Computed values

Gd<sub>2</sub>Si<sub>2</sub>O<sub>7</sub> (space group P2<sub>1</sub>/c) | r2SCAN | G 54 GPa | Young modulus 139 GPa
ordered Ga<sub>0.5</sub>Al<sub>1.5</sub>O<sub>3</sub> (space group R-3) | r2SCAN | G 145 GPa | Young modulus 366 GPa
Fe<sub>9</sub>ZnGe<sub>2</sub> (space group P4/mmm) | r2SCAN | G 68 GPa | Young modulus 177 GPa
GdAsTe (space group Pnma) | r2SCAN | G 45 GPa | Young modulus 109 GPa